{"compound": "dissociation of IrO2Br into IrOBr and O in the gas phase", "method": "ωB97M-V//ωB97X-D3(BJ)", "remark": "not checked against measurements", "bond dissociation energy at 0 K [eV]": 4.71}
{"compound": "gas-phase dissociation cyclohexanone → C6H9O (SMILES O=C1[CH]CCCC1) + H", "method": "PBE0-D3(BJ)//ωB97X-D3(BJ)", "remark": "not checked against measurements", "bond dissociation energy at 0 K [eV]": 3.66}